Compound	System	Functional	Remark	Hf 4f7/2 chemical shift referenced to the substrate's own Hf 4f7/2 line [eV]
hydroxylated m-HfO₂(1̄11) with terminal and bridging OH coverages of 2.3 and 2.3 nm⁻²	surface Hf atom (bonded to 6 O, and to C of the adsorbate; 1.6 Å below the adsorbate-free surface's top heavy atom) beside intact adsorbed AlEt3, areal coverage of 0.76 per square nanometer	HSE06 ΔSCF on r²SCAN+rVV10 geometries	its lab check passed, but had no case like this; a bond of the surface opens; less sure for a transition metal in a compound	0.05